Simulation summary

Calculations on a freestanding 1.1-nm-thick (111)-oriented thin film of Rh [Fm3̄m] (5-atomic-layer slab, ordered N adsorption on the top side at a coverage of 8 × 10¹⁴ atoms/cm²) with PBEsol on rescaled r2SCAN geometries (remark: functionals differ widely on its moments) yield a maximum atomic magnetic moment of 0.00 μB.